Simulation summary

We ran r2SCAN + spin-orbit coupling on holes in KCdSb (P4/nmm) (remark: The undoped crystal's own electrons and holes change the coefficient by 10 μV/K or more up to 10²⁰ per cm³ at 300 K, up to 10²⁰ at 600 K and up to 10²⁰ at 900 K, and the second set's often at heavier doping and lower temperature too. Those values, of which some even have their sign reversed, hang on the gap, and on giving electrons and holes the same relaxation time. r2SCAN usually makes a gap too narrow. HSE06 gives these bands a gap of 0.14 eV) and found that its peak τ-scaled power factor σS²/τ at 900 K under the constraint abs(S) ≥ 100 μV K⁻¹ is 29 ×10¹⁰ W/(m K² s).